DFT results

When InGa2Te4 (I-42m) is calculated with vdW-DF3-opt1, the computed E_g is 0.00 eV.
When ZrNb2MoS8 (Pmm2) is calculated with HSE06+D3(BJ), the computed E_g is 0.00 eV.
We ran evGW0@r2SCAN on MgZn3S2Se2 (Pm) and found that its computed E_g is 3.47 eV.
When a film with its surfaces parallel to the (001) planes of LaIrGe2 (≈9 Å thick, Ir → Pt substitution at the outermost Ir sites) is calculated with BLYP, the computed E_g is 0.00 eV.
We ran HSE06 hybrid DFT on a Sr2Cu3Al6(10-10) slab (P-62m) (13.4 Å thick film) and found that its computed E_g is 0.00 eV.
When Hf2ZrCoCu2Al3 (Amm2) is calculated with HSE06 hybrid DFT, the computed E_g is 0.00 eV.
We ran HSE12s on Pd5Sn (R32) and found that its computed E_g is 0.00 eV.
When a sheet of PbSnSe2 (R3m) (1 layer) is calculated with LAK, the computed E_g is 0.91 eV.
We ran HSEsol on CoAgCu (C2/m) and found that its computed E_g is 0.00 eV.
We ran r2SCAN meta-GGA on HfZrIr2W2 (Imm2) and found that its computed E_g is 0.00 eV.
When a Nb2NiGe2(100) slab (C2/m) (4.3 Å thick film) is calculated with HSE12s, the computed E_g is 0.00 eV.
When a Ca2ZnNAs(100) slab (P2_1/m) (12.7 Å thick film) is calculated with HSE06 hybrid DFT, the computed E_g is 1.15 eV.